Computed values

We ran DFT (PBEsol) on a V_Ag[0] center in SrLaAg2Ge2 (strontium lanthanum silver germanide) (space group P-3m1) (24-atom cell) and found that its DOS within ~0.4 eV of E_F is 0.661 states/eV per atom.